GaAs, $\mathrm{Ti_{i}}$ defect, charge +1, spin 3/2, about Td symmetry, nucleus: Ti with 4 Ga at 2.63 Å and 6 As at 2.85 Å, part of the defect and with the most spin by PBEsol on HSE06 geometries (remark: not checked against measurements) => quadrupole coupling constant eQV_zz/h for titanium-47 0.00 MHz
Ni(tmeda)Cl$_{2}$/AlH(CH$_{3}$)$_{2}$ thermal ALD of NiAl on Al-terminated NiAl(100), doses: 10 Pa for 2 s then 100 Pa for 10 s, with 5 s purges, tmeda: tetramethylethylenediamine by a mean-field microkinetic model on RPBE//rev-vdW-DF2 (worse than guessing on published processes) (remark: this model missed its lab check; growth from the precursor alone may be false; the precursor already loosens a ligand as it lands; the model has no sink for the precursor's carbon, so any that stays limits growth; the precursor may be bound too weakly, as this method favours another spin; saturation is unsure, as dense layers rebuild the surface; unlimited, CVD-like growth from an endless supply of gas, off the film's composition, with solid C favoured; the amount may depend on the film's assumed reach; the co-reactant alone keeps depositing its own metal) => net Al loading per cycle at T = 300 °C 6200 atoms/nm², net Ni loading per cycle at T = 300 °C 31 atoms/nm², net Al loading per cycle at T = 400 °C 64000 atoms/nm², net Ni loading per cycle at T = 400 °C 32 atoms/nm²
amorphous ternary oxide containing gallium and zinc in a mole ratio of 1 to 5, O atom (bonded to 1 Ga and 2 Zn at 1.83 to 2.01 Å), undefected host, quenched structure no. 5 by HSE06 on r2SCAN geometries (remark: such values missed their lab check; a learned potential made the glass) => C_Q (e²qQ/h) of ¹⁷O 3.00 MHz
dissociation of adsorbed NH$_{3}$ into adsorbed NH$_{2}$ and H on Al(CH$_{3}$)-precovered Al/Co-terminated CoAl(110) (6.6 Al(CH$_{3}$)/nm²), simulation cell of 0.91 nm² in the surface plane by r2SCAN+rVV10//rev-vdW-DF2 (remark: not checked against measurements; the layer rearranges into a higher form than its reference, and a lower one may exist; the slab's lower magnetic state isn't used) => energy of reaction with all species adsorbed separately -0.30 eV
baddeleyite-type HfO$_{2}$, ($\mathrm{Ca_{Hf}}$ + $\mathrm{Li_{i}}$) complex, charge 0, spin 1/2, about C1 symmetry, nucleus: Hf with 7 O at 2.07 to 2.17 Å, 2.07 Å from the atom with the most spin by HSE06 (remark: this charge is never the stable one; the isotropic part lacks core polarization) => A$_{iso}$(¹⁷⁷Hf) -22.1 MHz, ¹⁷⁷Hf dipolar HFC A$_{dip}$ (A∥ = A$_{iso}$ + 2A_dip) 0.88 MHz
PdSi (Pnma), free-standing 0.47 nm diameter [010] nanowire, 4 atoms per repeat, as Pd2Si2 by PBEsol on rescaled r2SCAN geometries (remark: not checked against measurements) => formation energy per atom relative to the parent bulk crystal at 0 K 1.467 eV atom⁻¹, effective surface energy γ$_{eff}$ at 0 K (excess energy per nominal area) 1.88 J/m^2
perovskite BaZrO3 with 1 Cd for Ba in 8 formula units, stress-free, space group Pm by r2SCAN+rVV10 (remark: not checked against measurements) => effective coordination number (ECoN) of Cd 4.7, maximum displacement d$_{max}$ of Cd from its ideal site 0.64 Å, ⟨Zr–X⟩ bond length 2.103 Å, shortest Zr–ligand distance 2.062 Å, effective coordination number (ECoN) of Zr 6, maximum displacement d$_{max}$ of Zr from its ideal site 0.07 Å
AlH$_{2}$F(a) → AlHF(a) + H(a) on RuAl(110)-Al/Ru by optB88-vdW//rev-vdW-DF2 (remark: the same calculation in rev-vdW-DF2 missed its lab check; the top lies below the separated reactants or products) => intrinsic activation energy of the surface step, from the adsorbed reactant 0.04 eV, apparent activation barrier, referenced to the gas-phase reactant -3.55 eV
reaction MoH2(EtCp)2* → MoH2(cyclo[C(CH2CH2)CHCHCHCH])(EtCp)* + H* on Mo(110) precovered with 9.1 O per nm², simulation cell of 1.75 nm² in the surface plane by optB88-vdW//rev-vdW-DF2 (remark: the same calculation in rev-vdW-DF2 missed its lab check on clean surfaces' barriers; an adsorbate's ring lies on the surface, and has nearly left its metal) => intrinsic activation energy of the surface step, from the adsorbed reactant 1.09 eV
acetylacetone (enol) adsorbed on hydroxylated tetragonal SrTiO3(001), SrO-ended, with 3.3 OH that bridge two Sr and 3.3 lattice OH per nm², molecularly adsorbed at 0.83 per nm² by RPBE-D3//r2SCAN+rVV10 (remark: not checked against measurements; the real surface's reconstruction is left out; the surface is metastable, as it has a lower form; at best metastable, as a reacted form is lower in r2SCAN+rVV10; a bond of the surface opens) => adsorption energy, negative when adsorption is favourable -1.01 eV
S out-diffusion at the Cu(100) surface, 1.7 S/nm², subsurface (2.15–4.3 Å) → surface, most stable sites by r2SCAN+rVV10 on rescaled rev-vdW-DF2 geometries (remark: not checked against measurements; the saddle leads to a state with a displaced host atom) => overall activation barrier E$_{a}$ (not ZPE-corrected) 0.13 eV
amorphous Ga$_{2}$O$_{3}$, Ga atom (bonded to 4 O; 3.26 Å from the defect) at interstitial H (charge -1; as H on metal; nearest metals Ga at 1.6 Å, Ga at 2.5 Å, Ga at 3.0 Å, Ga at 3.2 Å and Ga at 3.3 Å) by r²SCAN (remark: not checked against measurements; a learned potential made the glass; usually not the lowest form at this charge; includes a lasting rearrangement of the glass; without the cell's charged background, about 0.2 eV higher per unit of positive charge; with the core hole its sign may differ) => ΔE$_{B}$(Ga 1s, initial state) with respect to the pristine-film Ga average 0.45 eV, initial-state ΔBE(Ga 1s) vs. the same atom without the defect 0.02 eV
amorphous ternary oxide containing indium and gallium in a mole ratio of 1 to 2, O atom (bonded to 3 Ga at 1.92 to 2.09 Å), undefected host, quenched structure no. 5 by r²SCAN (remark: such values missed their lab check; a learned potential made the glass) => C_Q (e²qQ/h) of ¹⁷O -3.37 MHz, quadrupolar asymmetry parameter η$_{Q}$ 0.59
ZrBr* decomposition to Zr* + Br* on Si-terminated ZrSi$_{2}$(021) (axis convention c < a < b) by harmonic transition-state theory on RPBE//rev-vdW-DF2 => log10 k$_{fwd}$ (s⁻¹) at 200 °C -2.8, log10 k$_{fwd}$ (s⁻¹) at 300 °C -0.1, log10 k$_{fwd}$ (s⁻¹) at 400 °C 1.7, log10 of the backward rate constant in site⁻¹ s⁻¹ at 300 °C and unit coverages 7.3
gas-phase proton-transfer reaction GeH$_{2}$F$_{2}$ + HF → GeHF$_{3}$ + H$_{2}$ by transition-state theory with Eckart tunneling on ωB97M-V//ωB97X-D3(BJ) (remark: this method missed its lab check on rates) => log10 of the reaction efficiency k/k$_{coll}$ at 100 °C in the high-pressure limit -22.1, log10 of the reaction efficiency k/k$_{coll}$ at 200 °C in the high-pressure limit -18.2, log10 of the reaction efficiency k/k$_{coll}$ at 300 °C in the high-pressure limit -15.7, log10 of the reaction efficiency k/k$_{coll}$ at 400 °C in the high-pressure limit -13.8
Be-substituted wurtzite ZnO (8.33% cation-site substitution), (0001) thin film, -2% epitaxial strain, one Zn$_{44}$Be$_{4}$O$_{48}$ SQS supercell, lowest unconstrained path found for ferroelectric switching of 48 f.u. by HSE06 on r2SCAN+rVV10 geometries => calculated band gap E$_{g}$ (at the transition state) 2.76 eV
bare, unpassivated (110) InAs, Zn atom (in C2H5Zn; bonded to C, and to As of the surface) of the adsorbed product of the step ZnEt2 → ZnEt* + Et*, adsorbed at a surface density of 0.64 × 10¹⁴ per cm² by HSE06 ΔSCF on r2SCAN+rVV10 geometries (remark: its lab check passed, but had no case like this; its calibration, in a metal, may not carry over; the product may have lower forms) => E$_{B}$(Zn 2p3/2) (adsorbate-free surface E$_{vac}$ = 0, calibrated to one experimental line) 1027.27 eV
β-Si$_{3}$N$_{4}$(0001) with F and NH coverages of 6.0 and 6.0 nm⁻², recoil ejection of H from the surface, kick 25° from the outward normal at a random open azimuth to the H atom, which has 1 H-N bond to the surface and lies 0.45 Å below the highest atom, 1.50 nm² cell at 0 K by r²SCAN (remark: not checked against measurements) => energy to remove a neutral H atom to infinity without relaxation 5.02 eV
reduced-density amorphous InGaZnO$_{4}$ (ρ = 4.75 g cm⁻³), O atom (neighbours Zn at 1.86 Å (which has 3 O), Ga at 1.93 Å (4 O), Ga at 1.98 Å (5 O); 3.73 Å from the defect) at an O vacancy (charge +2; the missing O was bonded to 2 In and 1 Zn; nearest metals In at 2.5 Å, Zn at 2.6 Å, In at 2.7 Å, Ga at 3.3 Å and Ga at 3.6 Å), spectral broadening 1 eV, measured ZnO peak used as the energy calibration standard by LAK with a full core hole on r2SCAN geometries (remark: not checked against measurements; a learned potential made the glass; the structure isn't a minimum in HSE06; includes a lasting rearrangement of the glass) => O K-edge XANES peak height (absolute cross section, peak 1 of 2) 1.49 Mb, σ$_{abs}$ at O K-edge peak 2 of 2 0.48 Mb
the second transition state in the aqueous cleavage of the Si-O bond of Si(OH)3-OTi(OH)3 (a cluster model of a silicate of Ti) by HF with H3O⁺, 3 further explicit waters, etchant at 1 mol/L, its parts already together, associative path; at this point: Si-O breaks by ωB97M-V/SMD//B3LYP-D4 => Wiberg bond order (WBO) of the silicon–oxygen bond to the leaving group 0.22, intrinsic atomic orbital (IAO) charge on the Si center 1.95 e, IAO charge on the leaving O -0.64 e
α-Al2O3 (R-3c), Ca on Al's site next to Si on Al's site, in its lowest form at each charge by HSE06 (remark: not checked against measurements) => V$_{rel}$ (q = 0) 8.6 Å³, formation energy sensitivity to equibiaxial tensile strain in the (001) plane for the defect with charge 0, ∂E$_{form}$/∂ε -280 meV/%, slope of defect formation energy vs. axial tensile strain, uniaxial stress in the [100] direction, q = 0 -98 meV/%
germanium (100)-(2×1) surface with one OH group and one hydrogen atom per dimer and the groups lined up on one side of the row, band of the antisymmetric C-H stretch of CH3 bonded to Si (6 modes per cell) at the reacting site after the step O-H* + SiMe3(NMe2) → O-SiMe3* + HNMe2, lateral cell size 1.3 nm² by PBEsol (remark: not checked against measurements; the product may have lower forms) => I$_{IR}$ per cell (E ⊥ surface) 8.8 km/mol
cubic Sc2O3 (Ia-3), Fe on Sc's site, on the 8a site with 6 O neighbours at a mean 2.12 Å by HSE06 (remark: this method missed its lab check on levels) => ZPL position for hole capture by a center of charge -1 3.44 eV, d$_{FC}$ (hole capture, initial charge state -1) 1.14 eV, average vibrational quantum for hole capture by a center of charge -1 67 meV, Huang–Rhys factor S (lower bound, hole capture, q = -1) 16.9, crossing-point barrier for nonradiative multiphonon hole capture by the center in charge state -1 1.17 eV, emission maximum assuming radiative hole capture by a center of charge -1 2.31 eV
dissociation step *RuCl₂(CO)₃ → *RuCl₂(CO)₂ + *CO on Zn/Ru(0001) with 15.7 Zn atoms per nm² already on the surface, supercell area of 1.02 nm² by optB88-vdW//rev-vdW-DF2 (remark: the same calculation in rev-vdW-DF2 missed its lab check on clean surfaces' barriers; it may split as it lands) => intrinsic activation energy of the surface step, from the adsorbed reactant 1.15 eV